Computed values

At the HSE06 level, the (Li(i)–C(O)) defect complex in α-quartz SiO2 (net spin 1 μB at charge +2 and 2 μB at charge +1, in a metastable form at charge +1) (remark: one charge is never the lowest (negative U); the pair isn't bound at some charges; one vibration describes it poorly; from an extrapolated curve; such values missed their lab check) shows a Huang Rhys factor (charge +1, from the geometry of charge +2) of 150.